DFT results

With PBE, we obtain for ZnSiN<sub>2</sub> (space group R3m, no. 160) a direction-averaged hole mass m<sub>h</sub> (harmonic mean) of 0.587 mₑ.